Simulation summary

compound; system; theory; shortest Zn-Zn distance within the cluster [Å]; shortest distance to a surface H atom [Å]; net Bader charge on the cluster [e]; net Hirshfeld spin moment on the cluster [μB]; adhesion energy against the free cluster frozen in this shape (positive if bound) [eV]
a 5-atom Zn cluster on Ru(0001), with a full layer of H in fcc hollows; lowest heaped or upright form; r²SCAN+rVV10; 2.37; 1.89; 1.35; 0.0; 5.18